First-principles data

Calculations on La$_2$NiSnO$_6$ [R$\bar{3}$, #148] with r2SCAN+U yield a sizes of spin moments (with spin-orbit coupling, Ni) of 1.70 μB.
Calculations on CoPd$_2$Pt [P4/mmm, #123] with r2SCAN meta-GGA yield a sizes of spin moments (with spin-orbit coupling, Co) of 2.26 μB, a sizes of spin moments (with spin-orbit coupling, Pd) of 0.33 μB and a net spin moment (with spin-orbit coupling) of 2.88 μB per formula unit.
Calculations on Pu$_3$I$_7$Cl [P3m1, #156] with r2SCAN+rVV10 yield a sizes of spin moments (with spin-orbit coupling, Pu) of 4.87 μB and a net spin moment (with spin-orbit coupling) of 15.58 μB per formula unit.
With r2SCAN meta-GGA, we obtain for HfCoAs$_2$ [P4/nmm, #129] a sizes of spin moments (with spin-orbit coupling, Co) of 1.00 μB and a net spin moment (with spin-orbit coupling) of 0.99 μB per formula unit.